First-principles data

## tetragonal F2Sn, (001) face, 12.4 Å thick layer
LDA results
remark: doubtful: it includes the strain energy of another functional's geometry
γ_surf: 0.29 J m⁻²

## C2HfZr (R-3m), (10-10) face, 5.7 Å thick layer
PW91 results
remark: doubtful: it includes the strain energy of another functional's geometry
γ_surf: 3.76 J m⁻²

## CdZn3S2Se2 (P3m1), (11-20) surface, 8.0 Å film
PET-OMat-S+D3(BJ) (machine-learned potential) results
γ_surf: 0.45 J m⁻²

## NiPd (C2/m), (100) face, 4.3 Å thick layer
GGA-PBEsol results
γ_surf: 1.84 J m⁻²